1. amorphous gallium zinc oxide with an atomic Ga:Zn ratio of 2:1, O atom (neighbours Ga at 1.85 Å (which has 5 O), Ga at 1.86 Å (4 O), Zn at 2.05 Å (5 O)), defect-free, melt-quenched sample 3, broadened by 1 eV, energy scale aligned to the experimental peak of ZnO: r²SCAN with a full core hole (remark: not checked against measurements; a learned potential made the glass) peak cross-section of the O K-edge absorption (1st of 3 peaks) 1.02 Mb, peak cross-section of the O K-edge absorption (2nd of 3 peaks) 1.00 Mb, peak cross-section of the O K-edge absorption (3rd of 3 peaks) 0.37 Mb
2. amorphous InGaZnO4 of low density (5.53 g/cm³), O atom (neighbours Ga at 1.84 Å (which has 4 O), In at 2.10 Å (4 O), In at 2.14 Å (4 O); 3.48 Å from the defect) at an O vacancy (charge 0; the missing O was bonded to 3 In and 1 Zn; nearest metals In at 1.7 Å, Zn at 2.0 Å, In at 2.5 Å, In at 2.9 Å and In at 2.9 Å), 1 eV broadening, energy scale calibrated to ZnO's measured peak: r²SCAN with a full core hole (remark: not checked against measurements; a learned potential made the glass) peak cross-section of the O K-edge absorption (1st of 3 peaks) 0.94 Mb, peak cross-section of the O K-edge absorption (2nd of 3 peaks) 0.90 Mb, peak cross-section of the O K-edge absorption (3rd of 3 peaks) 0.57 Mb
3. amorphous gallium zinc oxide with an atomic Ga:Zn ratio of 1:1, O atom (neighbours Zn at 1.98 Å (which has 4 O), Zn at 1.98 Å (4 O), Zn at 2.01 Å (4 O), Zn at 2.03 Å (4 O); 2.69 Å from the defect) at an O vacancy (charge +2; the missing O was bonded to 1 Ga and 2 Zn; nearest metals Zn at 1.9 Å, Ga at 2.4 Å, Zn at 2.4 Å, Ga at 2.7 Å and Zn at 2.8 Å), 1 eV broadening applied, energy calibrant: measured ZnO peak: r²SCAN with half a core hole (remark: not checked against measurements; a learned potential made the glass) peak cross-section of the O K-edge absorption (1st of 3 peaks) 1.27 Mb, peak cross-section of the O K-edge absorption (2nd of 3 peaks) 0.80 Mb, peak cross-section of the O K-edge absorption (3rd of 3 peaks) 0.61 Mb
4. a-InGaZnO (In:Ga:Zn = 1:4:1), O atom (neighbours Ga at 1.88 Å (which has 3 O), Zn at 1.92 Å (4 O), In at 2.09 Å (5 O); 2.92 Å from the defect) at an O vacancy (charge 0; the missing O was bonded to 3 Ga and 1 Zn; nearest metals Ga at 1.4 Å, Ga at 1.8 Å, Ga at 2.4 Å, Zn at 2.5 Å and Ga at 3.7 Å), 1 eV broadening applied, energy calibrant: measured ZnO peak: r²SCAN with half a core hole (remark: not checked against measurements; a learned potential made the glass) peak cross-section of the O K-edge absorption (1st of 4 peaks) 0.93 Mb, peak cross-section of the O K-edge absorption (2nd of 4 peaks) 0.87 Mb, peak cross-section of the O K-edge absorption (3rd of 4 peaks) 0.69 Mb, peak cross-section of the O K-edge absorption (4th of 4 peaks) 0.50 Mb
5. amorphous indium zinc oxide with an atomic In:Zn ratio of 1:1, O atom (neighbours Zn at 1.93 Å (which has 3 O), In at 2.19 Å (6 O), In at 2.20 Å (6 O), In at 2.32 Å (5 O); 2.56 Å from the defect) at an O vacancy (charge +2; the missing O was bonded to 2 In and 2 Zn; nearest metals Zn at 2.4 Å, In at 2.5 Å, Zn at 2.7 Å, In at 2.8 Å and Zn at 2.9 Å), 1 eV broadening applied, energy calibrant: measured ZnO peak: r²SCAN with a full core hole (remark: not checked against measurements; a learned potential made the glass) peak cross-section of the O K-edge absorption (1st of 6 peaks) 1.03 Mb, peak cross-section of the O K-edge absorption (2nd of 6 peaks) 0.71 Mb, peak cross-section of the O K-edge absorption (3rd of 6 peaks) 0.64 Mb, peak cross-section of the O K-edge absorption (4th of 6 peaks) 0.67 Mb, peak cross-section of the O K-edge absorption (5th of 6 peaks) 0.42 Mb, peak cross-section of the O K-edge absorption (6th of 6 peaks) 0.42 Mb
6. a-InGaZnO (In:Ga:Zn = 2:3:1), O atom (of a hydroxyl; neighbours Ga at 2.02 Å (which has 5 O), Ga at 2.06 Å (5 O), Zn at 2.06 Å (5 O); H at 0.985 Å; 0.98 Å from the defect) at interstitial H (charge +1; as a hydroxyl; nearest metals Ga at 2.6 Å, Zn at 2.6 Å, Ga at 2.6 Å, Ga at 2.9 Å and Ga at 3.3 Å), 1 eV broadening applied, energy calibrant: measured ZnO peak: r²SCAN with a full core hole (remark: not checked against measurements; a learned potential made the glass) peak cross-section of the O K-edge absorption (1st of 3 peaks) 1.37 Mb, peak cross-section of the O K-edge absorption (2nd of 3 peaks) 0.82 Mb, peak cross-section of the O K-edge absorption (3rd of 3 peaks) 0.46 Mb
7. amorphous indium zinc oxide with an atomic In:Zn ratio of 2:1, O atom (neighbours In at 2.12 Å (which has 5 O), In at 2.13 Å (5 O), In at 2.18 Å (5 O)), defect-free, melt-quenched sample 5, broadened by 1 eV, energy scale aligned to the experimental peak of ZnO: r²SCAN with a full core hole (remark: not checked against measurements; a learned potential made the glass) peak cross-section of the O K-edge absorption (1st of 2 peaks) 1.09 Mb, peak cross-section of the O K-edge absorption (2nd of 2 peaks) 0.91 Mb
8. amorphous In-Ga oxide (In:Ga = 2:1), O atom (neighbours In at 2.02 Å (which has 6 O), In at 2.07 Å (5 O), In at 2.14 Å (6 O)), defect-free, quenched sample 2, 1 eV broadening, energy scale calibrated to ZnO's measured peak: LAK with a full core hole on r²SCAN geometries (remark: not checked against measurements; a learned potential made the glass) peak cross-section of the O K-edge absorption (1st of 3 peaks) 1.21 Mb, peak cross-section of the O K-edge absorption (2nd of 3 peaks) 0.68 Mb, peak cross-section of the O K-edge absorption (3rd of 3 peaks) 0.60 Mb
9. a-InGaZnO (In:Ga:Zn = 1:3:6), O atom (neighbours Zn at 1.89 Å (which has 3 O), Zn at 1.99 Å (5 O), Zn at 2.00 Å (4 O), In at 2.23 Å (5 O)), defect-free, melt-quenched sample 5, broadened by 1 eV, energy scale aligned to the experimental peak of ZnO: r²SCAN with a full core hole (remark: not checked against measurements; a learned potential made the glass) peak cross-section of the O K-edge absorption (1st of 3 peaks) 0.77 Mb, peak cross-section of the O K-edge absorption (2nd of 3 peaks) 0.94 Mb, peak cross-section of the O K-edge absorption (3rd of 3 peaks) 0.83 Mb
10. glassy Ga₂O₃, O atom (neighbours Ga at 1.90 Å (which has 4 O), Ga at 1.94 Å (4 O), Ga at 1.98 Å (5 O); 1.47 Å from the defect) at an O vacancy (charge +2; the missing O was bonded to 4 Ga; nearest metals Ga at 2.1 Å, Ga at 2.1 Å, Ga at 2.3 Å, Ga at 2.4 Å and Ga at 3.1 Å), 1 eV broadening applied, energy calibrant: measured ZnO peak: r²SCAN with half a core hole (remark: not checked against measurements; a learned potential made the glass) peak cross-section of the O K-edge absorption (1st of 3 peaks) 1.44 Mb, peak cross-section of the O K-edge absorption (2nd of 3 peaks) 0.70 Mb, peak cross-section of the O K-edge absorption (3rd of 3 peaks) 0.82 Mb
11. a-InGaZnO (In:Ga:Zn = 4:1:1), O atom (neighbours Ga at 1.95 Å (which has 5 O), In at 2.14 Å (5 O), In at 2.16 Å (6 O), In at 2.20 Å (6 O)), defect-free, melt-quenched sample 5, broadened by 1 eV, energy scale aligned to the experimental peak of ZnO: LAK with a full core hole on r²SCAN geometries (remark: not checked against measurements; a learned potential made the glass) peak cross-section of the O K-edge absorption (1st of 2 peaks) 1.01 Mb, peak cross-section of the O K-edge absorption (2nd of 2 peaks) 0.89 Mb
12. a-InGaZnO (In:Ga:Zn = 1:1:2), O atom (neighbours Zn at 1.90 Å (which has 4 O), Zn at 2.04 Å (4 O), In at 2.14 Å (5 O), In at 2.39 Å (6 O)), defect-free, melt-quenched sample 8, broadened by 1 eV, energy scale aligned to the experimental peak of ZnO: r²SCAN with half a core hole (remark: not checked against measurements; a learned potential made the glass) peak cross-section of the O K-edge absorption (1st of 5 peaks) 1.08 Mb, peak cross-section of the O K-edge absorption (2nd of 5 peaks) 0.95 Mb, peak cross-section of the O K-edge absorption (3rd of 5 peaks) 0.89 Mb, peak cross-section of the O K-edge absorption (4th of 5 peaks) 0.78 Mb, peak cross-section of the O K-edge absorption (5th of 5 peaks) 0.62 Mb
13. amorphous gallium zinc oxide with an atomic Ga:Zn ratio of 1:2, O atom (of a hydroxyl; neighbours Zn at 2.03 Å (which has 4 O), Zn at 2.12 Å (4 O), Zn at 2.13 Å (4 O); H at 0.972 Å; 0.97 Å from the defect) at interstitial H (charge +1; as a hydroxyl; nearest metals Zn at 2.5 Å, Zn at 2.5 Å, Zn at 2.5 Å, Zn at 2.9 Å and Ga at 2.9 Å), 1 eV broadening applied, energy calibrant: measured ZnO peak: r²SCAN with a full core hole (remark: not checked against measurements; a learned potential made the glass) peak cross-section of the O K-edge absorption (1st of 3 peaks) 1.35 Mb, peak cross-section of the O K-edge absorption (2nd of 3 peaks) 1.19 Mb, peak cross-section of the O K-edge absorption (3rd of 3 peaks) 0.44 Mb
14. a-InGaZnO (In:Ga:Zn = 2:1:1), O atom (neighbours Ga at 1.92 Å (which has 5 O), Ga at 1.98 Å (5 O), Zn at 2.04 Å (4 O), In at 2.29 Å (6 O)), defect-free, melt-quenched sample 8, broadened by 1 eV, energy scale aligned to the experimental peak of ZnO: r²SCAN with half a core hole (remark: not checked against measurements; a learned potential made the glass) peak cross-section of the O K-edge absorption (1st of 4 peaks) 1.30 Mb, peak cross-section of the O K-edge absorption (2nd of 4 peaks) 0.80 Mb, peak cross-section of the O K-edge absorption (3rd of 4 peaks) 0.74 Mb, peak cross-section of the O K-edge absorption (4th of 4 peaks) 0.69 Mb
15. amorphous indium zinc oxide with an atomic In:Zn ratio of 5:1, O atom (neighbours In at 2.05 Å (which has 4 O), In at 2.07 Å (5 O), In at 2.11 Å (5 O); 2.75 Å from the defect) at an O vacancy (charge 0; the missing O was bonded to 3 In; nearest metals In at 1.9 Å, In at 2.5 Å, In at 2.5 Å, In at 3.1 Å and In at 3.3 Å), 1 eV broadening applied, energy calibrant: measured ZnO peak: r²SCAN with a full core hole (remark: not checked against measurements; a learned potential made the glass; it may ionize in a larger cell) peak cross-section of the O K-edge absorption (1st of 4 peaks) 0.80 Mb, peak cross-section of the O K-edge absorption (2nd of 4 peaks) 0.91 Mb, peak cross-section of the O K-edge absorption (3rd of 4 peaks) 0.59 Mb, peak cross-section of the O K-edge absorption (4th of 4 peaks) 0.35 Mb
16. amorphous indium gallium oxide with an atomic In:Ga ratio of 1:2, O atom (neighbours Ga at 1.85 Å (which has 5 O), Ga at 1.98 Å (5 O), In at 2.23 Å (6 O)), defect-free, melt-quenched sample 7, broadened by 1 eV, energy scale aligned to the experimental peak of ZnO: r²SCAN with half a core hole (remark: not checked against measurements; a learned potential made the glass) peak cross-section of the O K-edge absorption (1st of 5 peaks) 0.92 Mb, peak cross-section of the O K-edge absorption (2nd of 5 peaks) 0.97 Mb, peak cross-section of the O K-edge absorption (3rd of 5 peaks) 0.74 Mb, peak cross-section of the O K-edge absorption (4th of 5 peaks) 0.74 Mb, peak cross-section of the O K-edge absorption (5th of 5 peaks) 0.49 Mb
17. amorphous indium zinc oxide with an atomic In:Zn ratio of 1:5, O atom (neighbours Zn at 1.94 Å (which has 4 O), Zn at 1.94 Å (4 O), In at 2.06 Å (5 O)), defect-free, melt-quenched sample 6, broadened by 1 eV, energy scale aligned to the experimental peak of ZnO: r²SCAN with half a core hole (remark: not checked against measurements; a learned potential made the glass) peak cross-section of the O K-edge absorption (the only peak) 1.18 Mb
18. amorphous In-Ga oxide (In:Ga = 1:5), O atom (neighbours Ga at 1.84 Å (which has 4 O), Ga at 1.84 Å (4 O), Ga at 2.08 Å (5 O)), defect-free, quenched sample 8, 1 eV broadening, energy scale calibrated to ZnO's measured peak: LAK with a full core hole on r²SCAN geometries (remark: not checked against measurements; a learned potential made the glass) peak cross-section of the O K-edge absorption (1st of 3 peaks) 1.19 Mb, peak cross-section of the O K-edge absorption (2nd of 3 peaks) 0.83 Mb, peak cross-section of the O K-edge absorption (3rd of 3 peaks) 0.43 Mb
19. a-InGaZnO (In:Ga:Zn = 3:1:1), mean spectrum of 8 random O atoms, defect-free, melt-quenched sample 7, broadened by 1 eV, energy scale aligned to the experimental peak of ZnO: r²SCAN with half a core hole (remark: not checked against measurements; a learned potential made the glass) peak cross-section of the O K-edge absorption (the only peak) 0.96 Mb